Calculated properties

| Compound | Symmetry | System | Functional | Remark | Result |
|---|---|---|---|---|---|
| HfZrO4 | Pc | C on O's site next to Ti on Hf's site, polar orthorhombic phase, Hf and Zr in alternate (001) planes, charge -1, spin 1/2, on the O site with 2 Hf and 1 Zr at a mean 2.11 Å, about C1 symmetry, nucleus: Ti with 1 C at 1.90 Å and 6 O at 2.06 to 2.42 Å, part of the defect, 1.9 Å from the atom with the most spin | r²SCAN on HSE06 geometries | not checked against measurements; this charge is never the stable one | ⁴⁷Ti quadrupolar coupling constant -47.7 MHz |
| amorphous Al2O3 film on a β-Ga2O3(-201) substrate | - | O atom (bonded to 3 Al at 1.80 to 1.90 Å; 2.9 Å from the defect's centre; 4.5 Å into the amorphous Al2O3 from the interface) at an O vacancy (charge 0; 1.9 Å into the amorphous Al2O3 from the interface) in a stack | HSE06 | one small model of the interface; the glass has partly ordered | ground-state IAO charge of O -0.91 e |
| α-cristobalite SiO2(101) with 4.9 single silanols per nm² | - | reaction O-Mn(C5H5)* + N2H4 → O-Mn(NHNH2)* + CpH (co-reactant's ligand exchange; following O-H* + MnCp2 → O-Mn(C5H5)* + CpH; the grafted Mn is bonded to one O and one OH of the surface), 1.63 nm² cell | transition-state theory on HSE06-D3(BJ)//r²SCAN+rVV10 | r2SCAN+rVV10 missed its lab check on barriers; the products lie above the transition state; the reference surface isn't in its lowest form | log10 of the reaction rate per free site in s⁻¹ from the gas at 1 Torr and 200 °C 0.6; log10 of the reaction rate per free site in s⁻¹ from the gas at 1 Torr and 300 °C 0.7; log10 of the reaction rate per free site in s⁻¹ from the gas at 1 Torr and 400 °C 0.7; log₁₀ of the first-order rate constant for reaction from the adsorbed state, in s⁻¹, at 100 °C -0.6; log₁₀ of the first-order rate constant for reaction from the adsorbed state, in s⁻¹, at 200 °C 2.1; log₁₀ of the first-order rate constant for reaction from the adsorbed state, in s⁻¹, at 300 °C 3.9 |
| O3(ads) on Ir(211) at a preadsorbed hfac coverage of 1.6 nm⁻² | - | 1.82 nm² cell, hfac: hexafluoroacetylacetonate | RPBE//rev-vdW-DF2 | the same calculation in rev-vdW-DF2 missed its lab check on clean surfaces; an adsorbed state may be short-lived; only a state on top of the layer, and a chemisorbed one may have been missed; it may split as it lands | energy of adsorption (negative = exothermic) 0.09 eV |
| InAs(110) (clean surface) | - | C atom (in C2H5Zn; bonded to 3 H and C) of the adsorbed product of the step ZnEt2 → ZnEt* + Et*, coverage 0.64 per nm² | r²SCAN ΔSCF on r²SCAN+rVV10 geometries | its lab check passed, but had no case like this; the product may have lower forms | E_B(C 1s) (adsorbate-free surface E_vac = 0, calibrated to one experimental line) 289.59 eV |
| Ni2Si | Pnma | substrate-free layer, 0.37 nm thick, parallel to the (010) plane, 2 atomic layers, 300 K, current along [100] | r²SCAN | not checked against measurements | width-normalized ballistic conductance at ΔE_F = -0.2 eV 6.06 G₀/nm; width-normalized ballistic conductance at ΔE_F = -0.1 eV 6.60 G₀/nm; width-normalized ballistic conductance at ΔE_F = +0.1 eV 7.13 G₀/nm; width-normalized ballistic conductance at ΔE_F = +0.2 eV 5.95 G₀/nm |
| cyclo[CH(O)CHCHCH2CHCH]* → cyclo[CH(O)CHCHCHCHCH]* + H* on Rh(100) | - | - | harmonic transition-state theory on optB88-vdW//rev-vdW-DF2 | the same calculation in rev-vdW-DF2 missed its lab check on barriers | log10 of the forward rate coefficient in s⁻¹ at 200 °C 8.8; log10 of the forward rate coefficient in s⁻¹ at 300 °C 9.6; log10 of the forward rate coefficient in s⁻¹ at 400 °C 10.2; log10 k_b (s⁻¹ per site, unit coverages) at 300 °C 4.5 |
| bare (110)-oriented RuAl surface | - | ordered monolayer of the phosphonic acid C8H19O3P (R-PO(OH)2 → RPO3H* + ½ H2, R = octyl), 3.99 molecules per nm², 1 per cell | optB88-vdW on rev-vdW-DF2 geometries | not checked against measurements; r2SCAN+rVV10's magnetism here may be an artefact | energy of reaction per attached molecule starting from the unfunctionalised substrate and the gas (negative if downhill) -2.92 eV |
| AlN(10-10) (clean surface) | - | Cl atom (in Cl3Si; bonded to Si; Cl-Si 2.02 Å; one of 2 alike) of the adsorbed product of the step Si2Cl6 → SiCl3* + SiCl3* (SiCl3 = trichlorosilyl), coverage 1.08 per nm² | HSE06 ΔSCF on r²SCAN+rVV10 geometries | its lab check passed, but had no case like this; the product may have lower forms | E_B(Cl 2p3/2) (adsorbate-free surface E_vac = 0, calibrated to one experimental line) 205.10 eV |
| amorphous In-Ga-Zn-O (In:Ga:Zn = 3:1:1) | - | O atom (bonded to 2 In, 1 Ga and 1 Zn; 3.56 Å from the defect) at an O vacancy with one H 2.8 Å away (charge -1; as H on metal; the missing O was bonded to 3 In; the metals nearest to the vacant site are In at 1.6 Å, In at 1.8 Å, In at 2.3 Å, In at 3.2 Å and Ga at 3.6 Å) | LAK on r²SCAN geometries | such values missed their lab check; a learned potential made the glass; it may ionize in a larger cell; metals trap two of the electrons, and in HSE06 such forms are almost never as stable as charge +1; the sign means little, as η is near 1 | electric quadrupole coupling constant C_Q of the O-17 nucleus 2.71 MHz |
| interstitial H near the Si(001)/HfSiO4 interface | - | 0.2 Å into the amorphous HfSiO4 from interface 2, the lower (001) face of Si against HfSiO4, bonded to 1 O at charge +1, bonded to 1 Si at charge -1, Fermi level at the VBM of Si, against H2 molecules | HSE06 | one site in one model; not checked against measurements | formation energy of the 0 charge state 0.64 eV; formation energy of the -1 charge state 1.35 eV |
| Ca and Zr co-doped wurtzite Al0.75Sc0.25N (8.33% and 8.33% of cation sites, respectively) | - | stress-free, one quasi-random Al28Sc12Zr4Ca4N48 cell, uniform polarization reversal through the layered hexagonal structure | r²SCAN+rVV10 | not checked against measurements | barrier height for polarization switching 81.8 meV per formula unit; energy difference between the reversed and initial states at fixed dopant positions 8.7 meV per formula unit; spontaneous polarisation along c, taken as half the switched charge 101.2 μC/cm2 |
| Al(C2H5)2Cp adsorbed on Al/Cu-terminated θ-CuAl2(101) | - | - | rev-vdW-DF2 | - | ΔZPE of adsorption -0.03 eV; q_Bader(ads) -0.23 e; ΔWF on adsorption, 1.88 nm² per adsorbate -0.20 eV; highest unscaled harmonic adsorbate frequency ω_max 3137 cm^-1 |
| exit-channel complex of the gas-phase WH3(O)F + AlH3 → WH4(O) + AlH2F ligand exchange | - | singlet | PW6B95-D3(BJ)//ωB97X-D3(BJ) | not checked against measurements | relative enthalpy at 298 K (vs. separated reactants) -182.7 kJ mol⁻¹ |
| (0001)-oriented β-Si3N4 with surface concentrations of 6.0 × 10¹⁴ NH2/cm² and 6.0 × 10¹⁴ NH/cm² | - | N atom (in C2H7NSi; bonded to 2 C and Si) of the adsorbed product of the step N-SiH(NMe2)2* + H → N-SiH(NMe2)* + HNMe2 (earlier: SiH(NMe2)3 binds at N-H and loses NMe2 as HNMe2), coverage 0.67 per nm² | HSE06 ΔSCF on r²SCAN+rVV10 geometries | its lab check passed, but had no case like this; the product may have lower forms | E_B(N 1s) (adsorbate-free surface E_vac = 0, calibrated to one experimental line) 402.78 eV; N 1s binding energy shift relative to the substrate peak 2.34 eV |
| N2H4 adsorbed on CO-precovered Mo(110) with 12.5 CO per nm² | - | 1.12 nm² cell | r²SCAN+rVV10//rev-vdW-DF2 | the same calculation in rev-vdW-DF2 missed its lab check on clean surfaces | energy of adsorption (negative = exothermic) -2.14 eV; change in adsorbate binding energy from the clean surface (positive = weakened, negative = strengthened) -0.26 eV |
| an isolated pair of neutral Lu and Re atoms | - | lowest electronic state found, classical scattering by the repulsive part of the potential, Lu striking Re at rest, by laboratory energy | scalar-relativistic r²SCAN | not checked against measurements | nuclear stopping cross section per target atom at a projectile energy of 194 eV 477 eV Å²; nuclear stopping cross section per target atom at a projectile energy of 582 eV 983 eV Å²; nuclear stopping cross section per target atom at a projectile energy of 1940 eV 2020 eV Å²; nuclear stopping cross section per target atom at a projectile energy of 5819 eV 3620 eV Å² |
| phosphosilicate glass (P/Si molar ratio 0.125, simulated as Si32P4O74) | - | reaction P-O + HBr → P-Br + H-O of one molecule with one P-O bond, at one 1.54 Å bond picked as typical, with the attacked P bonded to 4 O, and the leaving O to 1 P and 1 Si at an angle of 157° to the bond | transition-state theory on r²SCAN+rVV10 | not checked against measurements; the glass is a bond-switching model; rough, as the saddle's unstable mode wasn't resolved; no tunnelling or back reaction | log₁₀ A (pre-exponential factor A in s⁻¹, with zero-point correction, 900 °C) 11.1 |
| solid Li2(diglyme)(hfac)2(H2O) | - | molecular crystal, space group P-1, 2 formula units per primitive cell, an ordered model of a disordered crystal | rev-vdW-DF2 | - | frequency of the lowest optical mode at the Γ point 16 cm^-1 |
| product-side complex along the gas-phase abstraction path from NiCl2 + SiCl3 to NiCl + SiCl4 | - | doublet | ωB97X-D3(BJ) | - | d(Ni–Cl) for the bond broken by the reaction 2.35 Å; Mayer bond order of the Ni–Cl bond broken in the reaction 0.36; d(Si–Cl) for the bond formed by the reaction 2.06 Å; Si-Cl Mayer bond order (bond formed by the reaction) 1.06 |
| cubic Y2O3 | Ia-3 | O-site N, net spin 1 μB at charge +2 and 0 μB at charge +1 | HISS | one charge is never the lowest (negative U); the spin is unsure; this method missed its lab check | (+2/+1) double donor level above the valence band 2.66 eV; (+2/+1) double donor level below the conduction band 3.76 eV |
| In-Zn-O in the amorphous phase (In:Zn at. ratio 1:5) | - | O atom (bonded to 2 In and 3 Zn at 2.03 to 2.42 Å), defect-free, quenched sample 5 | r²SCAN with semicore states | such values missed their lab check; a learned potential made the glass | electric quadrupole coupling constant C_Q of the O-17 nucleus -1.69 MHz |
| amorphous In-Zn oxide (In:Zn = 1:2) | - | H atom (of a hydroxyl; nearest O at 1.028 and 1.52 Å; its O has Zn at 1.95 Å (which has 4 O), Zn at 1.97 Å (4 O), Zn at 2.03 Å (4 O)) at interstitial H (charge +1; as a hydroxyl; nearest metals Zn at 2.3 Å, Zn at 2.4 Å, Zn at 2.6 Å, Zn at 2.6 Å and Zn at 2.6 Å) | HSE06 on r²SCAN geometries | such values missed their lab check, which had only other elements; a learned potential made the glass | quadrupolar coupling C_Q(²H) 0.135 MHz; asymmetry η_Q of the quadrupole coupling tensor 0.07 |
| reaction HfCp2Cl2(g) + 0.541 Si3H8(g) → HfSi(s) + 1.607 CpH(g) + 0.623 SiCl2(g) + 0.9836 C2H4(g) + 0.7541 HCl(g) | - | - | rev-vdW-DF2 | this method missed its lab check, putting depositions too far uphill | ΔE_elec of reaction 3.19 eV; ΔG_rxn (200 °C, each gas at 1 bar) 1.54 eV; ΔG_rxn (300 °C, each gas at 1 bar) 1.18 eV; ΔG_rxn (400 °C, each gas at 1 bar) 0.84 eV |